Computed values

GGA-PBE run on Ag2PdP2O7 [C2/c], -1% biaxial strain in the (010) plane finished: energy relative to the unstrained cell = 0.804 meV/atom, mean in-plane stress, positive in tension = -0.857 GPa
GGA-PBEsol run on ruthenium dioxide (RuO2) [P4_2/mnm], (001) in-plane biaxial strain of -1.2% finished: strain normal to the (001) plane = 0.908 %
HSE run on SnGeSi6 [R3m], at 3 GPa finished: calculated smallest direct gap = 0.779 eV
PET-OMAD-S (machine-learned potential) run on Al4NPAs2 [R3m] finished: shear modulus (Hill average) = 29.66 GPa, Young's modulus (Hill average) = 79.84 GPa, elastic constant C11 = 116.9 GPa, elastic constant C12 = 77.37 GPa, elastic constant C13 = 52.20 GPa, elastic constant C33 = 183.9 GPa
r²SCAN+D3(BJ) run on B1 In1 N2 [R3] (remark: doubtful: the gap is so narrow that the bands may be crossed or inverted) finished: calculated smallest direct gap = 0.425 eV
GGA-PBEsol run on ordered Ga0.375Al0.625N [P3m1], P3m1 configuration, 25% heteroatomic pairs finished: energy of formation = -1.2 eV per atom
GGA-PBEsol run on ordered Mg0.4Cd0.6O [I-4m2] finished: calculated smallest direct gap = 0.403 eV
rigid-ion Morse (force field) run on O6 Si1 Sn1 Zn2 [R3] finished: elastic constant C44 = 41.56 GPa, Poisson's ratio (Hill average) = 0.313, longitudinal speed of sound in a polycrystal = 6.382 km/s, transverse speed of sound in a polycrystal = 3.327 km/s, elastic Debye temperature = 512.3 K
DFT-LDA run on CdMnSe2 [Cm], +2.25% uniaxial strain along [001] (remark: doubtful) finished: hole mass (harmonic mean over directions) = 0.357 m_e
GGA-PBEsol run on Hf1 O9 Sr3 Ti2 [P4/mmm], at a pressure of 5 GPa finished: hole mass (harmonic mean over directions) = 1.214 m_e
PBE+D3 run on Hg1 Mg2 S3 [P6_3mc] finished: hole mass (harmonic mean over directions) = 0.504 m_e
GGA-PBE run on VNbO4 [P-4m2] finished: net moment = 0.3 μB per atom